{"compound": "ordered Hf₀.₅Ti₀.₅O₂", "space_group": "I4̄m2", "system": "substitutional Pd on the Ti site, 1 in every 5 substituted", "method": "r2SCAN+D3(BJ)", "substitution energy [eV]": 9.56}
{"compound": "Sc₂InN₃", "space_group": "I4/mmm", "method": "PBE", "calculated smallest direct gap [eV]": 0.566}
{"compound": "ordered W₀.₅Mo₀.₅Se₀.₅Te₁.₅", "space_group": "P3m1", "system": "substitutional Sb on the Te site (site 3 of 3), 1 in every 12 substituted", "method": "rev-vdW-DF2", "substitution energy [eV]": 1.14}
{"compound": "3R-WS2", "space_group": "R3m", "system": "sheet, 4 layers", "method": "LDA", "remark": "doubtful", "electron affinity [eV]": 4.15}
{"compound": "ordered Si₂Ge₀.₅Sn₀.₅C", "space_group": "Cm", "method": "PBE", "volume [Å³ per atom]": 17.2}
{"compound": "GeSi₃C(010) slab", "space_group": "Cm", "system": "7.1 Å thick film", "method": "PBEsol", "ionization potential [eV]": 4.89}
{"compound": "CaI₂(001) slab", "space_group": "Pnnm", "system": "11.4 Å thick film", "method": "PBEsol+D3(BJ)", "electron affinity [eV]": 2.36}
{"compound": "Pb₂Si₄C₅Ge", "space_group": "Cm", "method": "r2SCAN", "mean distance from Pb to its 4 nearest neighbours [Å]": 2.327}